DFT results

With transition-state theory on r2SCAN+rVV10, we obtain for the etch step (*Si)2Si(OH)2 + H2O(g) → (*Si)Si(OH)3 + *SiH (H2O breaking the Si-Si back bond; once the site has reacted with 1 H2O) on (2×1) Si(100) with H on every dimer atom, one each (cell area 1.18 nm²) (remark: this method missed its lab check on barriers) a common logarithm of the reaction frequency per free site in s⁻¹ at 25 °C, gas supplied at 1 Torr of -13.1, a common logarithm of the reaction frequency per free site in s⁻¹ at 250 °C, gas supplied at 1 Torr of -6.9, a common logarithm of the reaction frequency per free site in s⁻¹ at 600 °C, gas supplied at 1 Torr of -3.4, a log10 of the rate constant (s⁻¹) from the adsorbed state at 25 °C of -10.0, a log10 of the rate constant (s⁻¹) from the adsorbed state at 250 °C of -0.7 and a log10 of the rate constant (s⁻¹) from the adsorbed state at 600 °C of 4.2.

Calculations on the reaction O-Zr(NMe2)3* + NH3 → O-Zr(NH2)(NMe2)2* + HNMe2 (co-reactant's ligand exchange; following O-H* + Zr(NMe2)4 → O-Zr(NMe2)3* + HNMe2; the grafted Zr is bonded to one O and one OH of the surface) on α-cristobalite SiO2(101) with 4.9 single Si-OH groups per nm² (surface supercell of 1.63 nm²) with transition-state theory on r2SCAN+rVV10 (remark: this method missed its lab check on barriers; a barrierless path may exist; a lower path may exist) yield a log10 of the number of barrier crossings per second per free site from the gas at 1 Torr, 100 °C of -2.7, a log10 of the number of barrier crossings per second per free site from the gas at 1 Torr, 200 °C of -1.9, a log10 of the number of barrier crossings per second per free site from the gas at 1 Torr, 300 °C of -1.3, a log10 of the number of barrier crossings per second per free site from the gas at 1 Torr, 400 °C of -0.8, a log10 of the rate constant in s⁻¹ from the adsorbed state at 100 °C of -1.0 and a log10 of the rate constant in s⁻¹ from the adsorbed state at 200 °C of 1.7.

Calculations on the reaction GeCl4(g) → GeCl3* + Cl* (dissociative adsorption; GeCl3 goes to the Si atom and Cl to the Ge atom) at neighbouring atoms of two dimers in one row (bare Si and bare Ge) on otherwise H-terminated Si(001)-(2×1) (surface supercell of 2.36 nm²) with transition-state theory on rev-vdW-DF2//r2SCAN+rVV10 (remark: r2SCAN+rVV10 missed its lab check on barriers; a lower path may exist) yield a log10 of the number of barrier crossings per second per free site from the gas at 1 Torr, 400 °C of 3.6, a log10 of the number of barrier crossings per second per free site from the gas at 1 Torr, 600 °C of 3.2, a log10 of the number of barrier crossings per second per free site from the gas at 1 Torr, 800 °C of 3.1, a log10 of the number of barrier crossings per second per free site from the gas at 1 Torr, 1000 °C of 3.0, a log10 of the rate constant in s⁻¹ from the adsorbed state at 400 °C of 11.7 and a log10 of the rate constant in s⁻¹ from the adsorbed state at 600 °C of 11.9.